According to ωB97X-D3(BJ), the bimolecular gas-phase exchange HfI4 + AlH(CH3)2 → HfHI3 + Al(CH3)2I has a length of the reacting Hf–I bond in the first reactant of 2.64 Å, a first-reactant Mayer bond order for the Hf–I bond that undergoes reaction of 1.26, a q(Hf) (Hirshfeld, reactant 1) of 0.39 e, a r(Al-H) for the reacting bond of reactant 2 of 1.59 Å, a Mayer bond order of the reacting Al-H bond in the second reactant of 0.94 and a Hirshfeld atomic charge q(Al) in the second reactant of 0.55 e. According to ωB97X-D3(BJ), the gas-phase silylation HfI4 + Si2H6 → Hf(SiH3)I3 + SiH3I has a length of the reacting Hf–I bond in the first reactant of 2.64 Å, a first-reactant Mayer bond order for the Hf–I bond that undergoes reaction of 1.26, a q(Hf) (Hirshfeld, reactant 1) of 0.39 e, a bond length r(Si–Si) for the reacting bond of reactant 2 of 2.33 Å, a Si–Si Mayer BO (reacting bond of reactant 2) of 0.95 and a q_Hirshfeld(Si) at the reaction site in reactant 2 of 0.2 e. According to ωB97X-D3(BJ), the gas-phase reaction HfI4 + SiF(OSiH3)3 → HfFI3 + SiI(OSiH3)3 (second reactant: a molecular model of a fluoride; surface modeled: silica) has a length of the reacting Hf–I bond in the first reactant of 2.64 Å, a first-reactant Mayer bond order for the Hf–I bond that undergoes reaction of 1.26, a q(Hf) (Hirshfeld, reactant 1) of 0.39 e, a r(Si-F) for the reacting bond of reactant 2 of 1.58 Å, a Mayer bond order of the reacting Si-F bond in the second reactant of 1.22 and a q_Hirshfeld(Si) at the reaction site in reactant 2 of 0.63 e. At the ωB97X-D3(BJ) level, the transition state of the gas-phase reaction HfI4 + HOSiH2OSiH2OH → Hf(OSiH2OSiH2OH)I3 + HI (singlet path, step 1 of 2; path: proton relay through the neighboring OH; second reactant: a molecular model of a pair of neighbouring silanols; surface modeled: silica) shows an interatomic distance R(Hf-I) for the bond cleaved during the reaction of 2.93 Å, a MBO of the Hf–I bond that breaks in the reaction of 0.65, a H-O distance (shorter bond that the reaction breaks) of 1.07 Å, a H-O Mayer bond order (shorter bond that the reaction breaks) of 0.67, a H-O distance (longer bond that the reaction breaks) of 1.92 Å and a H-O Mayer bond order (longer bond that the reaction breaks) of 0.07. According to ωB97X-D3(BJ), an intermediate of the gas-phase ligand exchange HfI4 + BH3 → HfHI3 + BH2I (singlet, with both the old and the new bonds) has an interatomic distance R(Hf-I) for the bond cleaved during the reaction of 2.86 Å, a MBO of the Hf–I bond that breaks in the reaction of 0.60, an interatomic distance R(B-H) for the bond cleaved during the reaction of 1.24 Å, a MBO of the B–H bond that breaks in the reaction of 0.69, a r_Hf–H (bond formed during the reaction) of 2.14 Å and a MBO of the Hf–H bond that forms in the reaction of 0.26. At the ωB97X-D3(BJ) level, the reactant complex of the gas-phase reaction HfI4 + Si(OH)3(Si(OH)3) → Hf(Si(OH)3)I3 + SiI(OH)3 (singlet; second reactant: a molecular model of an oxygen vacancy, which is an Si-Si bond; surface modeled: silica) shows an interatomic distance R(Hf-I) for the bond cleaved during the reaction of 2.81 Å, a MBO of the Hf–I bond that breaks in the reaction of 0.81, a bond length d_Si–Si of the cleaving bond of 2.32 Å, a Si–Si Mayer bond order (breaking bond) of 0.89, a r_Hf–Si (bond formed during the reaction) of 3.57 Å and a MBO of the Hf–Si bond that forms in the reaction of 0.00.